Task: estimate the DFT-PBEsol result for the Sr-Sn compound Sr2Sn (Pnma, no. 62) (remark: without LO-TO splitting).
Answer: highest zone-center phonon frequency 140 cm-1

Task: estimate the PET-OMAD-S (machine-learned potential) result for In2AlN3 (P-3m1) (remark: without LO-TO splitting).
Answer: highest zone-center phonon frequency 591 cm-1

Task: estimate the DFT-PBEsol result for the Li-In compound Li3In2 (R-3m, no. 166) (remark: without LO-TO splitting).
Answer: highest zone-center phonon frequency 361 cm-1

Task: estimate the EAM (force field) result for gamma TiAl (remark: without LO-TO splitting).
Answer: highest zone-center phonon frequency 288 cm-1

Q: What does DFT-PBEsol give for the W-Mo-Ir-Pt compound WMoIrPt (Pmm2, no. 25) (remark: without LO-TO splitting)?
A: The highest zone-center phonon frequency is 212 cm-1.

Task: estimate the DFT-PBEsol result for potassium titanium sulfide (KTiS2) (P-3m1, no. 164) (remark: without LO-TO splitting).
Answer: highest zone-center phonon frequency 394 cm-1

Task: estimate the GFN1-xTB (tight binding) result for GaAlP2 (P3m1) (remark: without LO-TO splitting).
Answer: highest zone-center phonon frequency 370 cm-1

Q: What does PET-OMAD-S (machine-learned potential) give for NaAg2 (Fd-3m) (remark: without LO-TO splitting)?
A: The highest zone-center phonon frequency is 218 cm-1.

Q: What does PET-OMAD-S (machine-learned potential) give for defect chalcopyrite HgGa2Te4 (remark: without LO-TO splitting)?
A: The highest zone-center phonon frequency is 216 cm-1.

Q: What does DFT-PBEsol give for PbFCl-type BaFI (remark: without LO-TO splitting)?
A: The highest zone-center phonon frequency is 245 cm-1.

Q: What does DFT-PBEsol give for silver zinc germanide (Ag2ZnGe) (F-43m, no. 216) (remark: without LO-TO splitting)?
A: The highest zone-center phonon frequency is 132 cm-1.

Task: estimate the MACE-MPA-0 (machine-learned potential) result for titanium tungsten nitride (TiWN) (P3m1, no. 156) (remark: without LO-TO splitting).
Answer: highest zone-center phonon frequency 370 cm-1

Task: estimate the DFT-PBEsol result for the Y-Au-Sn compound YAu2Sn (Fm-3m, no. 225) (remark: without LO-TO splitting).
Answer: highest zone-center phonon frequency 146 cm-1

Task: estimate the PET-OMat-S (machine-learned potential) result for D022 TiAl3 (I4/mmm, no. 139) (at 3 GPa) (remark: without LO-TO splitting).
Answer: highest zone-center phonon frequency 357 cm-1

Q: What does DFT-PBEsol give for TiHfCN (P4/mmm) (remark: without LO-TO splitting)?
A: The highest zone-center phonon frequency is 649 cm-1.

Task: estimate the MACE-MPA-0 (machine-learned potential) result for B2 PdCu (+2% [110] uniaxial strain) (remark: without LO-TO splitting).
Answer: highest zone-center phonon frequency 202 cm-1